CNbTi [P3m1, #156]
functional: r2SCAN
formation energy: -0.67 eV per atom

IrCuAl2 [P-6m2]
functional: LDA
formation energy: -0.36 eV per atom

Cu2InSn [P-6m2, #187]
functional: r2SCAN
formation energy: 0.00 eV per atom

Cu2PtRh [P4mm, #99]
functional: r2SCAN
formation energy: -0.02 eV per atom

C2NbSi [P-4m2, #115]
functional: PBE
formation energy: 0.22 eV per atom

GeO4Pb [I4_1md, #109]
functional: PBE
formation energy: -1.13 eV per atom

Al2Ga2Sr [P-3m1, #164]
functional: PBE
formation energy: -0.17 eV per atom

rock-salt MgSe [Fm-3m, #225]
functional: PBE
formation energy: -1.24 eV per atom
experimental value: formation enthalpy = -272 kJ/mol (NaCl type (B1), 298 K)

HfZrCO [P3m1]
functional: SevenNet-l3i5 (machine-learned potential)
formation energy: -1.73 eV per atom

Al4P3N [P-43m]
functional: LDA
formation energy: -0.74 eV per atom

Co6MoTi [P-6m2, #187]
functional: PBEsol
formation energy: -0.21 eV per atom

NiRuSi2Ti [I-4m2, #119]
functional: LAK
remark: doubtful: it includes the strain energy of another functional's geometry
formation energy: -0.53 eV per atom

Al2Mo [P6/mmm, #191]
functional: r2SCAN+SOC
formation energy: -0.17 eV per atom

Zr2VCN2 [P3m1]
functional: r2SCAN
formation energy: -1.40 eV per atom

ordered HgTe0.75Se0.25 [P-43m, #215]
functional: PBEsol
formation energy: -0.15 eV per atom

Ti3BPb [Pm-3m]
functional: PBEsol
formation energy: -0.38 eV per atom